DFT results

Task: estimate the ωB97M-V/SMD//B3LYP-D4 with no outer waters result for the monocation [Cu(C10H8N2)(H2O)2]⁺ in water solution (distorted tetrahedral, singlet, ligand bound by 2 ring N; ligand, in any protonation state: 2,2′-bipyridine).
Answer: HOMO eigenvalue -8.059 eV, ε_LUMO (orbital may be diffuse) -0.099 eV, Gibbs energy of solvation in a continuum solvent -215.7 kJ mol⁻¹ and molecular dipole moment referenced to the center of mass 4.45 D

Q: What does ωB97M-V/SMD//B3LYP-D4 with no outer waters give for the uncharged aqueous species [NbO(C2H3O2)(OH)2(H2O)2] (distorted octahedral, singlet, ligand bound by 1 carboxyl O; ligand, in any protonation state: acetate)?
A: The HOMO eigenvalue is -10.704 eV, the ε_LUMO (orbital may be diffuse) is 0.656 eV, the Gibbs energy of solvation in a continuum solvent is -165.8 kJ mol⁻¹ and the μ is 13.29 D.

Q: What does ωB97M-V/SMD//B3LYP-D4 with no outer waters give for the monocation [Co(C3H4N2)2(OH)(H2O)2]⁺ in water solution (trigonal bipyramidal, quartet, ligand bound by 2 ring N, protonated at ring N ×2; ligand, in any protonation state: imidazole)?
A: The HOMO eigenvalue is -9.250 eV, the ε_LUMO (orbital may be diffuse) is 0.716 eV, the Gibbs energy of solvation in a continuum solvent is -291.0 kJ mol⁻¹ and the molecular dipole moment referenced to the center of mass is 8.26 D.